compound  case  method  mean distance from N to 3 Ge neighbours (for the defect's N with the shorter distance to its nearest Ge) [Å]  mean distance from N to 3 Ge neighbours (for the defect's N with the longer distance to its nearest Ge) [Å]
rutile GeO2  complex of a nitrogen dopant on an oxygen site and a nitrogen dopant on an oxygen site (N_O–N_O), charge state -1, C1 symmetry  PBEsol at r²SCAN's lattice  1.862  1.862